Task: estimate the PBEsol result for trigonal PbBeZn2Te4 [P3m1, trigonal].
Answer: electron effective mass 0.67 m_0

Q: What does r²SCAN give for Mg2SiO4 [P-3m1] (-2.4% biaxial strain in the (0001) plane)?
A: The electron effective mass is 0.42 m_0.

Q: What does r²SCAN give for TaPb<sub>2</sub>LaO<sub>6</sub> [I4/m]?
A: The electron effective mass is 0.36 m_0.

Q: What does BLYP+D3(BJ) give for cubic SrSnO3 [Pm-3m]?
A: The electron effective mass is 0.14 m_0.

Q: What does HSE06 give for Ga<sub>4</sub>B<sub>3</sub>N<sub>7</sub> [R3m]?
A: The electron effective mass is 0.47 m_0.

Task: estimate the PBEsol result for AuKS<sub>2</sub>O<sub>8</sub> [P-1] (remark: doubtful).
Answer: electron effective mass 4.24 m_0

Task: estimate the r²SCAN result for MgBaNH [P6<sub>3</sub>mc].
Answer: electron effective mass 2.15 m_0

Q: What does mBJ give for AgScSe<sub>2</sub> [P-3m1] (+0.75% (10-10) biaxial strain) (remark: doubtful)?
A: The electron effective mass is 0.67 m_0.